DFT results

crystal & space group & theory & elastic Debye temperature [K] \\
\hline
Mg8Ag6AlGa & #139 & SevenNet-l3i5 (machine-learned potential) & 186.2 \\
Ir5RhAl6 & #65 & GGA-PBEsol & 419.6 \\
Nb3Mo2Ru & Cmmm & GGA-PBEsol & 415.0 \\
TiNiCuAl & #44 & GGA-PBEsol & 462.5 \\